DFT results

1. K2HfF6 [Fm-3m]: r²SCAN ΔE_f -3.62 eV/atom